DFT results

We ran HISS + one-dimensional multiphonon theory with HSE06 coupling on the silicon-niobium pair (Si_Hf–Nb_Hf) in m-hafnium(IV) oxide (net spin 0 μB at charge +1 and 1 μB at charge 0) (remark: other routes probably dominate; such values missed their lab check badly, and real capture can be far faster) and found that its σn (direct multiphonon, 300 K, q = +1) is 2.2e-16 cm².
We ran hybrid DFT (HSE06) on Be on Al's site next to Ge on Al's site in wurtzite AlN [P63mc] (in its lowest form at each charge) (remark: its two charges lie on unlike sites or axes; not checked against measurements) and found that its thermodynamic transition level ε(+1/0) relative to the valence band maximum at a hydrostatic volumetric strain of -1.5% is 0.399 eV, its thermodynamic transition level ε(+1/0) relative to the valence band maximum at a hydrostatic volumetric strain of +1.5% is 0.504 eV, its ε(+1/0) − E_VBM at -2% biaxial (001) strain is 0.582 eV, its ε(+1/0) − E_VBM at +2% biaxial (001) strain is 0.293 eV, its (+1/0) charge transition level above the VBM at -1% strain under uniaxial stress along [100], most favorable defect orientation is 0.481 eV and its (+1/0) charge transition level above the VBM at +1% strain under uniaxial stress along [100], most favorable defect orientation is 0.423 eV.